* Ta2TeSe3 (P63mc): vdW-DF-cx (remark: the magnetic order is undecided) largest local moment 0.14 μB, magnetisation μ0M 0.04 T, magnitude of the spin polarisation P at the Fermi energy 0.0 %, min(E_non-FM) − EFM 3 meV per magnetic atom
* CoTe (P63/mmc): DFT-PBEsol ω_log 15.9 meV, intrinsic London penetration depth 47 nm, ξ_clean 3680 nm, λ × mean-squared phonon energy 117 meV²